First-principles data

O vacancy near the interface of SiO2 on Si3N4 (model 2), 5.4 Å into the amorphous SiO2 from interface 1, at a site bonded to 2 Si / r²SCAN (remark: one site in one model; shallow levels aren't counted) / most stable charge state over the full EF range of the a-Si3N4 bandgap 0.00 e